Simulation summary

| Crystal | Symmetry | System | experimental value | Theory | Remark | Result |
|---|---|---|---|---|---|---|
| Ga3Al3Sb4As2 | Pmm2 | - | - | r2SCAN meta-GGA | - | effective mass of electrons 0.13 m0 |
| VNbO4 | I-4m2 | FM | - | HSE06 hybrid DFT | - | net magnetic moment μ 0.33 μB/atom |
| AlVS4 | P-6m2 | - | - | PBE+D3(BJ) | - | volume per atom 16.9 Å^3/atom |
| Fe2Hg2Zn9 | I-43m | - | - | DFT (PBE) | - | maximum local spin moment 2.180 μB |
| YAl2N3 | P3m1 | - | - | GW (G0W0@PBE) | - | theoretical band-gap energy 3.13 eV |
| monoclinic InSe | C2/m | - | - | vdW-DF-cx | - | volume per atom 26.4 Å^3/atom |
| LiCr3O8 | Pnnm | ε_[001] = -1%, uniaxial | - | DFT (PBEsol) | not the ground state | theoretical band-gap energy 0.40 eV |
| chalcopyrite ZnGeP2 | I-42d | - | band gap = 2.2 eV | HSE06@PBE | - | theoretical band-gap energy 1.87 eV |
| BaZrIr6Si4 | P6/mmm | - | - | r2SCAN meta-GGA | - | DOS near E_F (about ±0.4 eV) 0.320 states/eV per atom |
| RhCo | R-3m | pressurized to 4 GPa | - | DFT (PBEsol) | - | net magnetic moment μ 1.03 μB/atom |
| Mn2Zn2OF6 | Fd-3m | - | - | PBE+U | - | theoretical band gap on the k-point mesh, which may exceed the true gap (0 if below 0.1 eV) 1.29 eV |
| ordered Hf0.4Zr0.2Ti0.4N | I4/mmm | +0.75% equibiaxial strain in (001) | - | DFT (PBEsol) | - | a-axis lattice constant 3.145 angstrom; cell parameter along the c axis 21.99 angstrom; crystal density 9.376 g cm⁻³; mean nearest-neighbour distance 2.164 angstrom; min. N–1NN distance 2.130 angstrom; first-shell N bond distance (max.) 2.296 angstrom |
| ordered Cd0.5Hg0.5S0.5Te0.5 | P3m1 | - | - | DFT (PBEsol) | doubtful | isotropic shear modulus μ (Hill approximation) 12.20 GPa; isotropic Young's modulus in the Voigt–Reuss–Hill (VRH) scheme 33.73 GPa; elastic modulus C11 62.88 GPa; elastic modulus C12 41.90 GPa; elastic modulus C13 34.08 GPa; elastic modulus C33 83.19 GPa |
| ordered Ge0.75Si0.25 | Cm | (001)-plane biaxial strain: +3%, cell clamped out of plane | - | PBE+rVV10L | - | theoretical band-gap energy 0.00 eV |
| Lu2ScIn9 | P-3m1 | - | - | DFT (PBE) | - | DOS near E_F (about ±0.4 eV) 0.438 states/eV per atom |
| GaAl3N4 | Cm | - | - | DFT (PBE) | doubtful: it includes the strain energy of another functional's geometry | E_form -1.20 eV atom⁻¹ |